First-principles data

HSE06 run on diamond-cubic Ge in Fd-3m, In on Ge's site next to a vacancy of Ge, in its lowest form at each charge (remark: the spin is unsure) finished: defect relaxation volume in charge state -1 at EF = E_VBM = -16.0 Å3, defect relaxation volume in charge state -1 at EF = E_CBM = -24.1 Å3, strain derivative of the defect formation energy, dE_f/dε, for biaxial tension in the (001) plane, q = -1, EF at the VBM = 94 meV/%, strain derivative of the defect formation energy for uniaxial stress along [110] (tensile strain positive), charge state -1, EF at the VBM, minimum over defect orientations = -7 meV/%, maximum strain derivative of the defect formation energy over orientations, uniaxial tension along [110], charge state -1, Fermi level at the VBM = 99 meV/%
LAK on r2SCAN geometries run on In-Ga-Zn oxide (amorphous, 1:4:1 metal atomic ratio), Zn atom (bonded to 5 O; 3.92 Å from the defect) at an O vacancy holding one H (charge -1; as H on metal; the missing O was bonded to 1 In, 2 Ga and 1 Zn; nearest metals Ga at 1.7 Å, Zn at 2.1 Å, In at 2.3 Å, Ga at 2.6 Å and Ga at 3.4 Å) (remark: such values missed their lab check; a learned potential made the glass; metals trap two of the electrons, and in HSE06 such forms are almost never as stable as charge +1; includes a lasting rearrangement of the glass) finished: ⁶⁷Zn quadrupole coupling C_Q (eQV_zz/h) = 22.4 MHz
PBEsol on HSE06 geometries run on diamond cubic Si, substitutional W impurity, charge -1, spin 1/2, about D2d symmetry, nucleus: W with 4 Si at 2.41 Å, part of the defect and with the most spin (remark: transition-metal guests' couplings missed their lab check; much of the isotropic part may be the PAW potential's error; the PAW potential made test molecules' isotropic parts too large; the orbital term is left out, and may be large; the isotropic part lacks core polarization) finished: A_iso(¹⁸³W) = -17.7 MHz
ωB97M-V/SMD//B3LYP-D4 run on first transition state in the aqueous cleavage of the B-O bond of B(OH)F-OSi(OH)3 (a cluster model of borosilicate glass) by HF2⁻ with NH4⁺, 3 further explicit waters, etchant at 1 mol/L, its parts already together, associative path; at this point: B-F forms finished: Wiberg bond index (WBI) for the B-O bond to the departing group = 0.91, IAO charge on the central B atom = 1.00 e, partial charge on the leaving oxygen from intrinsic atomic orbital analysis = -0.89 e, Wiberg bond order of the B–F bond being formed = 0.25
r2SCAN run on fluorine-on-oxygen substitutional defect in In2O3 (amorphous), replacing O that was bonded to In at 2.12, 2.12, 2.18 and 2.25 Å, Fermi energy at the conduction band edge, with respect to ½F2 and ½O2 (remark: a learned potential made the glass; not checked against measurements; one site in one model) finished: formation energy at charge +1 = -1.93 eV
rev-vdW-DF2 run on SiH2I adsorbed on Si-terminated CoSi2(111) precovered with 1.3 iPr-amd per nm², 1.49 nm² cell, iPr-amd: N,N'-diisopropylacetamidinate finished: net charge of the adsorbed species by Bader analysis = -0.19 e, Δφ on adsorption = 0.12 eV, largest harmonic frequency of the adsorbed species = 2150 cm⁻¹
r2SCAN on r2SCAN+rVV10 geometries run on bare (10-10)-oriented β-Si3N4 surface, C atom (bonded to 3 H and O) of intact adsorbed MeOH, coverage = 0.76/nm2 (remark: less sure, as electrons probably drifted into a level that the hole pulls down) finished: final-state Bader charge of C, including the core-hole charge = -0.65 e, Bader electron gain ΔN of the adsorbate in response to core ionization (overestimates the transferred charge) = 0.19
HSE06 run on alpha-Al2O3 in R-3c, complex of a F atom occupying an O lattice site and a Zn atom occupying an Al lattice site, charge +1, spin 1/2, about C1 symmetry, nucleus: O with 3 Al at 1.91 to 2.00 Å, with the most spin finished: principal component of A(¹⁷O) with the smallest absolute value = 61.9 MHz, ¹⁷O principal hyperfine coupling constant (middle by magnitude) = 62.0 MHz, ¹⁷O HFC principal value Aii (greatest in magnitude) = -271 MHz, core contribution to the ¹⁷O Fermi contact term = 93.7 MHz